First-principles data

clean (0001) surface of ruthenium, reaction [C5H14NSi]* + CoCp(CO)2 → C5H5* + [C5H14NSi]Co(CO)2* (CoCp(CO)2 = dicarbonyl(cyclopentadienyl)cobalt) at a full inhibitor layer of (dimethylamino)trimethylsilane (bound by SiMe3(NMe2) → SiC5H14N* + ½ H2; 1.9 per nm²), slab cell with a surface area of 1.57 nm²
functional: optB88-vdW//r²SCAN+rVV10
remark: not checked against measurements
E(adsorbed products) − E(separated reactants): 0.45 eV

amorphous SiO2 with 4.1 OH per 100 Å² of surface, reaction Ru(PhEt)(Et-chd) → Ru(PhEt)* + Et-chd (Ru(PhEt)(Et-chd) = (1-ethyl-1,4-cyclohexadiene)(ethylbenzene)ruthenium) at a full inhibitor layer of (dimethylamino)trimethylsilane (bound by SiMe3(NMe2) + H* → SiC3H9* + C2H7N; 2.8 per nm²), slab cell with a surface area of 1.45 nm²
functional: r²SCAN+rVV10
remark: not checked against measurements; one patch of a glass that a learned potential made; other bonds change too; the slab has a lower form
overall reaction energy, separated reactants to separated products: 1.66 eV

reaction NbH3Cp2* → NbH3(Cp)* + (Cp)* on Si-terminated NbSi2(10-12)
functional: optB88-vdW//rev-vdW-DF2
remark: this method puts whole depositions too far uphill; the surface itself rearranges
reaction energy E_rxn, non-interacting separate adsorbates: -1.28 eV

cyclo[C(CH2CH3)CH2CH2CH2CH]* → cyclo[C(CH2CH3)CH2CH2CHCH]* + H* on Ni-terminated δ-Ni2Si(100) (axes b < a < c)
functional: optB88-vdW//rev-vdW-DF2
remark: not checked against measurements
reaction energy E_rxn, non-interacting separate adsorbates: 0.44 eV

amorphous Si3N4 with 4.3 NH2 and 4.3 NH per nm², carrying the product of N-H* + Ru(C6H6)(chd) → N-Ru(C6H6)(chd·H)*, reaction Ru(C6H6)(chd·H)* + H2 → RuH(C6H6)(chd·H)* + H* (with that H on an atom that held the fragment), slab cell with a surface area of 1.16 nm²
functional: rev-vdW-DF2//r²SCAN+rVV10
remark: not checked against measurements; its edge-sharing tetrahedra may be unusually reactive; one patch of a glass that a learned potential made; the precursor's own reaction is doubtful; the slab has a lower form
E(adsorbed products) − E(separated reactants): -0.38 eV

reaction star-C4* → CCC* + C* on Al/Ir-terminated IrAl(110), star-C4: three bare carbon atoms around a fourth
functional: r²SCAN+rVV10//rev-vdW-DF2
remark: not checked against measurements
reaction energy E_rxn, non-interacting separate adsorbates: -0.81 eV

clean (110) surface of tungsten, reaction MoOF4 → MoF4* + O* at a full inhibitor layer of acetic acid (bound by AcOH → C2H3O2* + ½ H2; 7.4 per nm²), slab cell with a surface area of 1.48 nm²
functional: rev-vdW-DF2//r²SCAN+rVV10
remark: not checked against measurements; the inhibitors move aside, over an unknown barrier
E(adsorbed products) − E(separated reactants): -0.52 eV

reaction Pt(acac)2* → Pt(acac)* + acac* on Si-terminated PtSi(011) (axes b < a < c), acac: acetylacetonate
functional: r²SCAN+rVV10//rev-vdW-DF2
remark: this method puts whole depositions too far uphill
reaction energy E_rxn, non-interacting separate adsorbates: -3.70 eV

the reaction NCCN* → 2 CN* on Ir(211)
functional: r²SCAN+rVV10//rev-vdW-DF2
remark: not checked against measurements
reaction energy E_rxn, non-interacting separate adsorbates: -1.68 eV

elementary step SiHBr3* + * → SiBr3* + H* on Mo3Si(110) with Si termination
functional: RPBE//rev-vdW-DF2
remark: not checked against measurements
reaction energy E_rxn, non-interacting separate adsorbates: -0.93 eV

fluorinated α-Al2O3(0001), with 15.3 bridging F per nm², etch step *AlF3 + *O + HF(g) + HF(g) → *AlF3-F + *O-H + HF(g) (HF splitting its H-F bond over AlF3 and O, with a second HF as the proton's relay), A = 1.37 nm² per surface cell
functional: RPBE//r²SCAN+rVV10
remark: not checked against measurements; a surface atom is also pulled from its site
overall reaction energy, separated reactants to separated products: 0.26 eV
E(adsorbed products) − E(separated reactants): 0.28 eV
E_des of the gaseous product: -0.02 eV

CHCHCCHCH* → CHCHCCH* + CH* on Mo(110)
functional: rev-vdW-DF2
remark: not checked against measurements
reaction energy E_rxn, non-interacting separate adsorbates: -0.70 eV

reaction AlH2(hfac)* → AlH(hfac)* + H* on Rh(111), hfac: hexafluoroacetylacetonate
functional: RPBE//rev-vdW-DF2
remark: this method puts whole depositions too far uphill
reaction energy E_rxn, non-interacting separate adsorbates: -0.73 eV

H-transfer step from adsorbed NHNH to the Pt(111) surface, NHNH* → NHN* + H*
functional: r²SCAN+rVV10//rev-vdW-DF2
remark: not checked against measurements
reaction energy E_rxn, non-interacting separate adsorbates: -0.23 eV

the reaction NH* → H* + N* on Si-terminated tetragonal WSi2(112)
functional: RPBE//rev-vdW-DF2
remark: not checked against measurements
reaction energy E_rxn, non-interacting separate adsorbates: -0.17 eV

H-covered Si(001)-2×1, with one Ga atom in the nearest like top site that isn't bonded to the site, reaction H* + H* → H2(g) (recombinative desorption) at neighbouring atoms of two dimers in one row (Si-H and Si-H), no H on Ga, 2.36 nm² cell
functional: rev-vdW-DF2//r²SCAN+rVV10
remark: not checked against measurements
reaction energy ΔEr to the isolated products: 2.22 eV
ΔE_rxn (adsorbed products, before desorption): 2.14 eV
product desorption energy: 0.08 eV

elementary step RuH(PF3)* + * → Ru(PF3)* + H* on RuAl(100) with Al termination
functional: RPBE//rev-vdW-DF2
remark: this method puts whole depositions too far uphill
reaction energy E_rxn, non-interacting separate adsorbates: 0.33 eV

Ta(CH3O)(NH3)* dissociation into Ta(NH3)* + CH3O* on the nitrogen-terminated (10-11) surface of ε-TaN
functional: rev-vdW-DF2
remark: this method puts whole depositions too far uphill
reaction energy E_rxn, non-interacting separate adsorbates: 0.05 eV

Cu2O(100) slab with 5.6 bridge-bonded OH per nm² (native Cu oxide model), reaction aniline → NHPh* + H* (by N-H scission), slab cell with a surface area of 1.43 nm²
functional: optB88-vdW//r²SCAN+rVV10
remark: not checked against measurements
E(adsorbed products) − E(separated reactants): -0.85 eV

amorphous HfO2 with 6.7 OH per 100 Å² of surface, reaction O-H* + HfCp2Me2 → O-Hf(C5H5)2Me* + CH4 (HfCp2Me2 = bis(cyclopentadienyl)dimethylhafnium) at a full inhibitor layer of butanethiol (bound by BuSH + OH* → C4H9S* + H2O; 3.3 per nm²), less one molecule per cell,, slab cell with a surface area of 1.19 nm²
functional: optB88-vdW//r²SCAN+rVV10
remark: not checked against measurements; one patch of a glass that a learned potential made
E(adsorbed products) − E(separated reactants): -2.86 eV
overall reaction energy, separated reactants to separated products: -2.69 eV

Si2H6* → 2 SiH3* on Si-terminated NiSi2(111)
functional: r²SCAN+rVV10//rev-vdW-DF2
remark: not checked against measurements
reaction energy E_rxn, non-interacting separate adsorbates: -1.28 eV

the reaction Al(N(CH3)2)(Me-amd)* → Al(N(CH3)2)* + Me-amd* on Al/Co-terminated CoAl(110), Me-amd: N,N'-dimethylacetamidinate
functional: RPBE//rev-vdW-DF2
remark: this method puts whole depositions too far uphill
reaction energy E_rxn, non-interacting separate adsorbates: 0.26 eV

H-terminated Si(110) (one H per top-layer Si atom), reaction Si-H* + SiH3Cl → Si-SiH3* + HCl, slab cell with a surface area of 1.25 nm²
functional: rev-vdW-DF2//r²SCAN+rVV10
remark: not checked against measurements
E(adsorbed products) − E(separated reactants): 0.50 eV
overall reaction energy, separated reactants to separated products: 0.64 eV
by-product desorption energy: 0.15 eV

bond-breaking step that turns adsorbed AlCl4 into adsorbed AlCl3 plus chlorine adatom on Al/Ni-terminated NiAl(110)
functional: r²SCAN+rVV10//rev-vdW-DF2
remark: this method puts whole depositions too far uphill
reaction energy E_rxn, non-interacting separate adsorbates: -0.56 eV

the reaction Mo(NH3)(OH)* → Mo(NH3)* + OH* on Mo/N-terminated β-Mo2N(001)
functional: optB88-vdW//rev-vdW-DF2
remark: this method puts whole depositions too far uphill
reaction energy E_rxn, non-interacting separate adsorbates: 0.53 eV

reaction Ti(CH3CH(CH3)O)(NH3)* → Ti(CH3CH(CH3)O)* + NH3* on N/Ti-terminated TiN(100)
functional: rev-vdW-DF2
remark: this method puts whole depositions too far uphill
reaction energy E_rxn, non-interacting separate adsorbates: 0.40 eV

reaction CCCC* → 2 C2* on Al-terminated γ-TiAl(110)
functional: r²SCAN+rVV10//rev-vdW-DF2
remark: not checked against measurements; the slab's lower magnetic state isn't used
reaction energy E_rxn, non-interacting separate adsorbates: 0.19 eV

clean (111) surface of copper, reaction PhPO3H2 → C6H6O3P* + H* (by O-H scission; PhPO3H2 = phenylphosphonic acid), slab cell with a surface area of 0.88 nm²
functional: rev-vdW-DF2//r²SCAN+rVV10
remark: not checked against measurements
E(adsorbed products) − E(separated reactants): -1.36 eV

elementary step Si2H6(ads) + F(ads) → SiH3SiH2(ads) + HF(ads) on CsCl-type RuSi(110) with Ru/Si termination
functional: rev-vdW-DF2
remark: not checked against measurements; an adsorbate has partly split; a bond is so stretched that an adsorbate may be little more than its pieces
reaction energy E_rxn, non-interacting separate adsorbates: 0.98 eV

hydroxylated monoclinic ZrO2(001), with 7.5 bridging OH per nm², reaction O-H* + O-Hf(NMe2)3* → (O)2Hf(NMe2)2* + HNMe2 (later ligand exchange; following O-H* + Hf(NMe2)4 → O-Hf(NMe2)3* + HNMe2; the grafted Hf is bonded to two O and one OH of the surface), 1.07 nm² cell
functional: HSE06-D3(BJ)//r²SCAN+rVV10
remark: not checked against measurements; other bonds change too
reaction energy ΔEr to the isolated products: 0.82 eV
ΔE_rxn (adsorbed products, before desorption): -0.23 eV
product desorption energy: 1.05 eV

reaction Ti(CH3)2(Cp)* → Ti(CH3)2* + (Cp)* on Si-terminated C54-TiSi2(111)
functional: rev-vdW-DF2
remark: this method puts whole depositions too far uphill; the surface itself rearranges
reaction energy E_rxn, non-interacting separate adsorbates: 0.45 eV